Computed values

formula & case & functional & length of the Cu–Cu bond that lengthens most under the load, at 0% strain [Å] & radius of the largest empty sphere between nuclei at 0% strain [Å] \\
\hline
Σ3 (11-1)/(-1-15)[1-10] asymmetric tilt grain boundary in fcc Cu & pulled along its normal at 0 K with the lateral lattice held, 39-site bicrystal 2.5 Å across at its narrowest with boundaries 14 Å apart, 450 eV cutoff, strain counted from the clean bicrystal's length & r²SCAN & 2.74 & 1.8 \\